## Ta6Mn7 (R-3m)
r²SCAN results
unsigned on-site spin magnetic moment (Mn, w/ SOC): 2.61 μ_B